Computed values

crystal, space group, case, method, remark, result
isolated Co adatom on Mo(110) with 25% Mg in the top layer, -, -, r2SCAN+rVV10, functionals disagree on its spin; the added element's arrangement is assumed, "shortest interatomic distance to Mo at the top of the lowest hopping barrier 2.29 Å; adatom height at the transition state of the easiest hop, relative to the clean surface's outermost atom 1.52 Å; net atomic charge from Bader analysis at the saddle of the easiest hop -0.32 e; absolute value of the Hirshfeld-projected spin moment on the adatom, easiest-hop TS 2.14 μ_B"
reaction Ni(CH2CHCH)(Cp)* → Ni(Cp)* + CH2CHCH* on Al-terminated Ni2Al3(10-11), -, -, r2SCAN+rVV10//rev-vdW-DF2, this method puts whole depositions too far uphill, reaction energy for separately adsorbed reactants and products -1.22 eV
reaction IrF6* → IrF5* + F* on Si-terminated IrSi(011) (axes b < a < c) precovered with 7.6 CH3 per nm², -, slab cell with a surface area of 1.57 nm², RPBE//rev-vdW-DF2, "the layer rearranges into a higher form than its reference, and a lower one may exist; any barrier to entering the layer is left out", E_TS relative to the gas-phase reactant -0.34 eV
"hydroxylated α-cristobalite SiO2(101) (single silanols, 4.9 OH/nm²)", -, "band of the Si-O stretch of OH bonded to Si (the higher in wavenumber of 2 such; 3 modes per cell) at the reacting site after the step O-SiMe3* + Sn(NMe2)4 → O-Sn(NMe2)3* + SiMe3(NMe2) (earlier: SiMe3(NMe2) binds at O-H and loses NMe2 as HNMe2), 1.6 nm² per periodic cell", r2SCAN+rVV10, not checked against measurements; the product may have lower forms, surface-normal component of the infrared intensity per cell 270 km/mol
m-HfO2(-111) fluorinated to 18.3 F per nm², -, "ligand transfer F* + AlCl2(CH3) → Cl* + AlFCl(CH3), which hands Cl to a top Hf atom (originally bonded to 5 F and 3 O), 1.31 nm² slab cell", ωB97M-V//r2SCAN+rVV10, "not checked against measurements; other bonds change too; the starting site has a lower form; the surface is metastable, as it has a lower form", "E_rxn, isolated reactants to isolated products 0.45 eV; energy of the adsorbed products relative to the separated reactants, before desorption -0.03 eV; energy change on desorption of the gaseous product 0.48 eV"
a single Ta adatom at a B step (with a triangular microfacet) of Hf(0001), -, -, transition-state theory on r2SCAN+rVV10 with PBEsol's prefactor, "this method missed its lab check on barriers; the adatom is metastable, as it's lower once it enters or rearranges the surface; the slab's magnetism may be an artefact", "downhill hop rate across the step edge, per path, 25 °C 5.3e-17 s⁻¹; downhill hop rate across the step edge, per path, 100 °C 2.7e-11 s⁻¹; downhill hop rate across the step edge, per path, 250 °C 8.7e-05 s⁻¹; downhill hop rate across the step edge, per path, 400 °C 0.35 s⁻¹"
amorphous ternary oxide containing indium and zinc in a mole ratio of 1 to 3, -, "In atom (bonded to 6 O; 3.77 Å from the defect) at an O vacancy with one H 3.7 Å away (charge -1; as H on metal; the missing O was bonded to 4 Zn; the metals nearest to the vacant site are Zn at 1.3 Å, Zn at 1.7 Å, Zn at 1.7 Å, Zn at 2.8 Å and In at 3.3 Å)", LAK on r2SCAN geometries, "such values missed their lab check, which had only other elements; a learned potential made the glass; it may ionize in a larger cell; metals trap two of the electrons, and in HSE06 such forms are almost never as stable as charge +1; includes a lasting rearrangement of the glass", ¹¹⁵In quadrupole coupling C_Q (eQV_zz/h) -123 MHz
wurtzite GaN, -, "substitutional O on the N site paired with substitutional Fe on the Ga site (ON–FeGa), charge 0, spin 2, about Cs symmetry, nucleus: Ga with 4 N at 1.91 to 1.96 Å, 3.2 Å from the atom with the most spin, mean of 2 alike", PBEsol on HSE06 geometries, -, ⁶⁹Ga nuclear quadrupole coupling eQV_zz/h -8.40 MHz; spin-up minus spin-down electron count in the atom's Voronoi cell 0.012 electrons
ZrHfO4, Pc, "substitutional W on the Hf site (WHf), polar orthorhombic phase, Hf and Zr in alternate (001) planes, charge +1, spin 1/2, about C1 symmetry, nucleus: Zr with 7 O at 2.03 to 2.28 Å, 3.49 Å from the atom with the most spin", r2SCAN on HSE06 geometries, not checked against measurements, quadrupolar coupling constant of ⁹¹Zr 23.4 MHz
amorphous ternary oxide containing indium and gallium in a mole ratio of 1 to 5, -, "Ga atom (bonded to 6 O; to 5 O without the defect; 3.27 Å from the defect) at an O vacancy holding one H (charge -1; as H on metal; the missing O was bonded to 3 Ga; nearest metals Ga at 1.9 Å, Ga at 2.1 Å, Ga at 2.2 Å, Ga at 3.2 Å and Ga at 3.3 Å)", r2SCAN meta-GGA, "such values missed their lab check; a learned potential made the glass; metals trap two of the electrons, and in HSE06 such forms are almost never as stable as charge +1", ⁷¹Ga quadrupolar coupling constant C_Q -14.5 MHz; asymmetry parameter η of the electric field gradient tensor 0.73
"clean Si(100) (p(2×2), buckled dimers)", -, "one impact of a neutral 15 eV Ar atom, 0 K slab, normal-incidence trajectory whose line lies 1.79 Å from one Si at the top and 0.84 Å from another Si 1.4 Å under the top", PBEsol on r2SCAN geometries, "not checked against measurements; one trajectory, not a mean; too near zero to tell its sign", "energy of the relaxed post-impact slab and all outgoing species at rest, relative to the initial slab plus the isolated projectile 0.10 eV"
"α-Al2O3(0001) slab with O exchanged for 2 Cl at a density of 2.9 per nm², starting from the clean surface", -, "recoil ejection of AlCl from the surface, kick along the outward normal to the group fragment of 1 Al and 1 Cl as a whole, which has 2 Al-O and 2 Al-Cl bonds to the surface and whose Al lies 1.64 Å below the highest atom, 1.37 nm² cell at 0 K", PBEsol on r2SCAN geometries, not checked against measurements, frozen-atom removal energy (to take neutral fragment of 1 Al and 1 Cl far away with every atom frozen) 9.65 eV
Hf(CH3)2* decomposition to Hf(CH3)* and CH3* over the Si-terminated (210) facet of HfSi (lattice parameters ordered b < c < a), -, -, harmonic transition-state theory on optB88-vdW//rev-vdW-DF2, the same calculation in rev-vdW-DF2 missed its lab check on barriers, log₁₀ of the forward rate constant k_f (s⁻¹) at 200 °C -2.1; log₁₀ of the forward rate constant k_f (s⁻¹) at 300 °C 0.5; log₁₀ of the forward rate constant k_f (s⁻¹) at 400 °C 2.3; log10 of the backward rate constant in site⁻¹ s⁻¹ at 300 °C and unit coverages 10.6
theta-TaN, P-6m2, "Va_{Ta}-mediated Sn_{Ta} diffusion, path: the lowest for long-range travel", DFT (PBEsol), a rival form or path lies close; not checked against measurements, "lowest eigenvalue of the saddle-point elastic dipole tensor relative to the orientation-averaged ground state (positive for lattice expansion) -2.9 eV; intermediate principal component of the activation elastic dipole, saddle point minus orientation-averaged ground state (positive if it expands the crystal) 2.8 eV; largest principal value of the saddle-point elastic dipole tensor relative to the orientationally averaged ground-state dipole tensor (positive for lattice expansion) 16.7 eV"
"amorphous multicomponent oxide with In, Ga and Zn cations in a mole ratio of 1:3:6", -, "Zn atom (bonded to 4 O; 3.57 Å from the defect) at an O vacancy holding one H (charge +1; as H on metal; the missing O was bonded to 1 Ga and 3 Zn; nearest metals Zn at 1.8 Å, Zn at 1.8 Å, Zn at 2.7 Å, Zn at 2.9 Å and Ga at 2.9 Å)", HSE06 on r2SCAN geometries, such values missed their lab check; a learned potential made the glass; includes a lasting rearrangement of the glass, QCC C_Q for Zn-67 -17.4 MHz
NH2 adsorbed on Ru(0001) with a precoverage of 2.9 CH2CHCH2 nm⁻², -, slab cell with a surface area of 1.02 nm², rev-vdW-DF2, -, shortest adsorbate-to-substrate N–Ru bond distance 2.12 Å; nitrogen–hydrogen bond length in the adsorbate 1.02 Å
thermal atomic layer deposition of NiSi on the Ni/Si-terminated NiSi(010) surface (axes b < a < c) using Ni(allyl)Cp followed by SiH2I2, -, "doses: 10 Pa for 2 s then 100 Pa for 10 s, with 5 s purges", a mean-field microkinetic model on rev-vdW-DF2 (worse than guessing on published processes), "this model missed its lab check; growth from the precursor alone may be false; the precursor already loosens a ligand as it lands; the model has no sink for the precursor's carbon, so any that stays limits growth; some by-products' volatility is assumed; saturation is unsure, as dense layers rebuild the surface; by-products leave only because the model's crowding weakens their binding; self-limited growth, off the film's composition, with solid SiC favoured; the amount may depend on the film's assumed reach", net Ni atom uptake per ALD cycle at 400 °C 24 atoms/nm²; net Si atom uptake per ALD cycle at 400 °C 48 atoms/nm²
uncovered Cu(111) surface, -, "reaction SiH2* → SiH* + H* (further dissociation; following SiH4 → SiH3* + H* and then SiH3* → SiH2* + H*; the grafted Si is bonded to three Cu of the surface), in-plane supercell area 0.88 nm²", transition-state theory on RPBE//r2SCAN+rVV10, not checked against measurements, log10 of k in 1/s for the activated step at a temperature of 100 °C 10.4; log10 of k in 1/s for the activated step at a temperature of 200 °C 11.0; log10 of k in 1/s for the activated step at a temperature of 300 °C 11.3; log10 of k in 1/s for the activated step at a temperature of 400 °C 11.6
gallium adatom on cobalt (0001), -, -, transition-state theory on RPBE, "the same calculation in r2SCAN+rVV10 missed its lab check on barriers; only a scale, as the barrier is under 3 kT", site-to-site jump frequency per path along the easiest direction at 25 °C 2.3e+11 s⁻¹; site-to-site jump frequency per path along the easiest direction at 100 °C 3.2e+11 s⁻¹; site-to-site jump frequency per path along the easiest direction at 250 °C 4.6e+11 s⁻¹; site-to-site jump frequency per path along the easiest direction at 400 °C 5.6e+11 s⁻¹
luzonite AlGa3As4, P-43m, "Cu interstitial defect (Cu_{i}), chemically ordered alloy", r2SCAN with HSE06 band edges, a lower state may be missing; the guest may have taken a host atom's site, lowest charge state that is stable -1 e
subsurface interstitial F under the Si-terminated tetragonal WSi2(112) surface, -, "the most weakly bound atom of an adsorbed layer of 4.8 F atoms/nm² (4 per cell), with the others left on the surface, most stable site 2.15 to 4.3 Å deep", rev-vdW-DF2, "metastable, as a structure with a displaced host atom lies lower", maximal host-lattice displacement u_max produced jointly by all F atoms in the cell 1.02 Å; total host strain energy E_strain from all F atoms in the cell 2.38 eV
pristine iridium (111) substrate, -, "O atom (bonded to W, and to Ir of the surface) of intact adsorbed WOCl4, coverage = 0.98/nm2", RPBE ΔSCF on r2SCAN+rVV10 geometries, "its lab check passed, but had no case like this; partly dissociated, with a bond stretched by over 18%; at best metastable, as a reacted form is lower", O 1s core-level binding energy relative to E_F (calibrated against one experimental peak) 530.29 eV
amorphous ternary oxide containing indium and zinc in a mole ratio of 1 to 1, -, "O atom (bonded to 3 In and 1 Zn; 3.39 Å from the defect) at interstitial H (charge -1; as a hydroxyl; nearest metals In at 2.5 Å, In at 2.7 Å, In at 2.8 Å, In at 2.8 Å and In at 3.1 Å)", LAK on r2SCAN geometries, "such values missed their lab check; a learned potential made the glass; it may ionize in a larger cell; metals trap two of the electrons, and in HSE06 such forms are almost never as stable as charge +1", ¹⁷O C_Q -1.64 MHz
the gas-phase dissociative ionization e⁻ + TaCl4(Me-amd) → TaCl3(Me-amd) + Cl⁺ + 2 e⁻, -, "Me-amd: N,N'-dimethylacetamidinato", B2GP-PLYP-D3(BJ)//ωB97X-D3(BJ), not checked against measurements, thermochemical threshold E_th(0 K) 16.89 eV